the gas-phase ligand exchange SiH2I2 + In(CH3)3 → SiHI2CH3 + InH(CH3)2; ωB97M-V//ωB97X-D3(BJ) (remark: not checked against measurements); molar reaction enthalpy ΔrH at T = 298 K: -38.5 kJ/mol; Gibbs free energy change for the reaction at 100 °C and 1 bar: -36.0 kJ/mol; Gibbs free energy change for the reaction at 200 °C and 1 bar: -35.9 kJ/mol; Gibbs free energy change for the reaction at 300 °C and 1 bar: -36.0 kJ/mol; Gibbs free energy change for the reaction at 400 °C and 1 bar: -36.1 kJ/mol
the gas-phase protolysis Rh(Me-amd)(CO)2 + CH3SH → Rh(CH3S)(CO)2 + HMe-amd, HMe-amd: N,N'-dimethylacetamidine, Me-amd: N,N'-dimethylacetamidinate; PW6B95-D3(BJ)//ωB97X-D3(BJ) (remark: the same calculation in ωB97M-V missed its lab check on transition metals' reaction enthalpies); molar reaction enthalpy ΔrH at T = 298 K: 44.4 kJ/mol
the gas-phase ligand exchange Cu(P(CH3)3)(acac) + Si2H6 → CuH(P(CH3)3) + CH3C(O)CHC(CH3)OSiH2SiH3, acac: acetylacetonate; r2SCAN-D4//ωB97X-D3(BJ) (remark: not checked against measurements); molar reaction enthalpy ΔrH at T = 298 K: 102.4 kJ/mol
the gas-phase insertion TaCl5 + GeH2 → Ta(GeH2Cl)Cl4; PBE0-D3(BJ)//ωB97X-D3(BJ) (remark: the same calculation in ωB97M-V missed its lab check on transition metals' reaction enthalpies; the bond is only partly broken in the product); molar reaction enthalpy ΔrH at T = 298 K: -155.3 kJ/mol